First-principles data

InGaZnO<sub>4</sub> in the amorphous phase, O atom (bonded to 4 Zn; 2.98 Å from the defect) at an O vacancy holding two H (charge +2; as one H on metal and a hydroxyl; the missing O was bonded to 3 In and 1 Zn; nearest metals In at 2.0 Å, In at 2.3 Å, In at 2.4 Å, Zn at 2.4 Å and Zn at 3.0 Å) | DFT (r2SCAN) (remark: not checked against measurements; a learned potential made the glass; without the cell's charged background, about 0.2 eV higher per unit of positive charge; with the core hole its sign may differ) | O 1s XPS binding energy shift (initial-state approximation) referenced to the mean of all O sites in the defect-free film: 0.34 eV | initial-state contribution to the O 1s binding energy shift, referenced to the same atom with no defect present: 0.34 eV